Computed values

Al2AgNi (P4/mmm)
functional: TM
remark: doubtful: it includes the strain energy of another functional's geometry
E_f: -0.34 eV/atom

Al4Co5Ta (P4/mmm), (101)-oriented surface, 8.2 Å film
functional: DFT-r2SCAN
electron work function: 4.22 eV

Pb2SrO2Cl2 (C2/m), neutral lead antisite on the strontium site, 28-atom cell
functional: r2SCAN+rVV10
calculated largest E_g near the Fermi energy: 2.551 eV
calculated E_LUMO − E_HOMO: 2.551 eV

Al5Ni2Co2Ru (P4mm), (110)-oriented surface, 6.2 Å film
functional: MACE-MPA-0 (machine-learned potential)
E_surf: 1.85 J/m²

MoHf2N3 (P-6m2)
functional: optB88-vdW
mean density of states in a window of roughly ±0.4 eV centred on E_F: 0.549 states/eV per atom

Ta2ScYN4O2 (Cm)
functional: DFT-r2SCAN
electron effective mass m*: 0.41 m_e

Ba2CdSe2F2 (P-4m2), neutral Ba vacancy, 28-atom cell, from the pure elements
functional: DFT-r2SCAN
formation enthalpy: 7.83 eV

brookite TiO2 (Pbca), (010) surface, 13.8 Å film
functional: DFT (LDA)
remark: doubtful: it includes the strain energy of another functional's geometry
E_surf: 1.21 J/m²
experiment: TiO2 (brookite, Pbca): mean surface energy = 1 J/m² (calorimetry)